Simulation summary

DFT (r2SCAN) gives tetragonal AuCd<sub>2</sub>InS<sub>4</sub> (I-42m, no. 121) an average electron effective mass of 0.09 m0.